Simulation summary

1. a (100) superlattice of anatase TiO2 and SiO2, 2 and 1 cation planes in turn, stress-free, space group P1, the ideal anatase cell's axes: r2SCAN+rVV10 (remark: not checked against measurements) average polar shift of Ti in the a direction 0.009 Å, polar displacement parallel to b averaged over titanium sites 0.018 Å, average polar shift of Ti in the c direction 0.005 Å, ionic polarisation using formal charges 14.9 μC cm⁻²